According to rev-vdW-DF2, atomic Si on the Al-terminated θ-CuAl2(001) surface (1.4 Si/nm², most stable site) has a perpendicular height of silicon measured from the outermost atoms of the clean surface of 1.37 Å, a shortest d(Si–Cu) of 2.49 Å, a shortest d(Si–Al) of 2.58 Å and a Bader charge of the silicon atom of -1.33 e.
At the rev-vdW-DF2 level, silicon replacing one aluminum atom in the outermost layer of the (110) surface of RhAl terminated by aluminum and rhodium shows a perpendicular height of silicon measured from the outermost atoms of the clean surface of -0.09 Å, a Si off-centering distance of 0.09 Å, a shortest d(Si–Rh) of 2.52 Å, a shortest d(Si–Al) of 3.00 Å, a Bader charge of the silicon atom of 0.45 e and a greatest distance moved by a host atom of 0.07 Å.
At the rev-vdW-DF2 level, silicon replacing one host atom in the outermost plane of the copper (111) surface shows a perpendicular height of silicon measured from the outermost atoms of the clean surface of 0.04 Å, a Si off-centering distance of 0.04 Å, a shortest d(Si–Cu) of 2.53 Å, a Bader charge of the silicon atom of 0.04 e and a greatest distance moved by a host atom of 0.03 Å.